Computed values

At the r2SCAN+rVV10 level, a neutral Se monovacancy (VSe) (4-fold site) in cobalt indium selenide Co₄InSe₈ [F4̄3m, No. 216] (pure-element reservoirs, 26-atom supercell) shows a defect formation energy of 1.67 eV.

According to MS2, a 2D sheet of PoBiBr [P3m1, No. 156] (2-layer slab) (remark: doubtful) has a conduction band minimum below the vacuum level of 3.83 eV.